Simulation summary

| compound | space group | method | remark | orientationally averaged electronic relative permittivity εr,∞ | orientationally averaged refractive index in the long-wavelength limit |
|---|---|---|---|---|---|
| Tl2PdClBr3 | No. 38 | PBEsol | doubtful | 4.674 | 2.162 |